r2SCAN+U gives the (201) surface of BeFe2O4 in Pnma a specific surface energy of 1.50 J m⁻².

r²SCAN predicts that MnP-type rhodium monoarsenide (001) has a specific surface energy of 0.87 J m⁻².

r2SCAN+rVV10 gives the (0001) surface of KZn4P3 in R-3m a specific surface energy of 0.66 J m⁻².

r²SCAN predicts that BaLu2O4 (131) in Cmcm has a specific surface energy of 0.98 J m⁻².

r²SCAN predicts that N4SnSr4 (011) in P-1 has a specific surface energy of 0.86 J m⁻².

r²SCAN gives CsCl-type CoSc (211) a specific surface energy of 2.12 J m⁻².

r²SCAN gives C3Sc4 (310) in I-43d (remark: may be polar) a specific surface energy of 1.95 J m⁻².

r²SCAN predicts that the (001) surface of Fe4Zn in Fmmm has a specific surface energy of 1.74 J m⁻².

r²SCAN predicts that InTe2 (011) in Cmcm has a specific surface energy of 0.25 J m⁻².

r²SCAN predicts that K3O4Pd2 (010) in Cmcm has a specific surface energy of 0.34 J m⁻².

r²SCAN predicts that the (31-42) surface of ErAl3(BO3)4 in R32 has a specific surface energy of 1.45 J m⁻².

r²SCAN gives NiTe2V (11-22) in P-3m1 a specific surface energy of 0.62 J m⁻².

r²SCAN gives C2InNb5 (103) in Immm a specific surface energy of 2.10 J m⁻².

r²SCAN gives CoCuLi2O4 (001) in Imma (remark: may be polar) a specific surface energy of 1.03 J m⁻².

r²SCAN predicts that IrSbTe (210) in P2_13 has a specific surface energy of 1.32 J m⁻².

r2SCAN+rVV10 gives Ga3GdRu (210) in Pm-3m a specific surface energy of 1.76 J m⁻².

r²SCAN predicts that Ca3Zn (041) in Cmcm has a specific surface energy of 0.53 J m⁻².

r²SCAN predicts that spinel manganese thiochromite (311) in Fd-3m (remark: may be polar) has a specific surface energy of 0.96 J m⁻².

r2SCAN+rVV10 gives Ba3S7Sb2 (20-1) in C2/c a specific surface energy of 0.45 J m⁻².

r²SCAN gives AlCu2GaS2Te2 (10-1) in C2 a specific surface energy of 0.68 J m⁻².

r2SCAN+rVV10 predicts that CaMgP2Sr (011) in Cmc2_1 has a specific surface energy of 1.00 J m⁻².

r²SCAN predicts that kesterite Ag2Se4SiZn (121) has a specific surface energy of 0.40 J m⁻².

r²SCAN predicts that Lu2O5Zr (023) in Cmcm has a specific surface energy of 1.19 J m⁻².

r²SCAN gives PtSiTh (10-11) in P-6m2 a specific surface energy of 1.32 J m⁻².